When NbW2Mo2 [Fmmm] ([100] axis strained uniaxially by +1%) is calculated with DFT-PBE, the length of lattice vector a is 3.224 Å, the length of lattice vector b is 4.506 Å, the lattice parameter c is 22.60 Å, the mass density is 13.20 g/cm3, the ⟨dNN⟩ is 2.745 Å and the minimum first-shell coordination distance d_min of W is 2.739 Å.

When Na4AsI [I4/mmm] is calculated with DFT-PBE, the length of lattice vector a is 6.901 Å, the lattice parameter c is 8.130 Å, the mass density is 2.520 g/cm3 and the ⟨dNN⟩ is 3.176 Å.

We ran DFT-PBE on Be5Pd [F-43m] and found that its length of lattice vector a is 5.990 Å, its mass density is 4.682 g/cm3, its ⟨dNN⟩ is 2.237 Å, its minimum first-shell coordination distance d_min of Be is 2.114 Å and its maximum distance from Be to its first-shell neighbors is 2.594 Å. In the lab, it shows a = 5.994 Å (face-centred cubic). In the lab, Be5Pd (phase not stated) shows a density of 4.67 g/cm³ (X-ray density).

We ran PBE+U on V2TlO5 [Pmn21] and found that its length of lattice vector a is 3.721 Å, its length of lattice vector b is 6.256 Å and its lattice parameter c is 11.34 Å.